Crystal  System  Theory  Bulk elastic modulus [GPa]  experiment
trigonal lithium niobate  under 16 GPa  PBEsol  179  LiNbO3 (trigonal, R3c) at ambient pressure: bulk modulus 114.9 GPa (single crystal, 293 K, Hill average of single-crystal constants, adiabatic, resonance)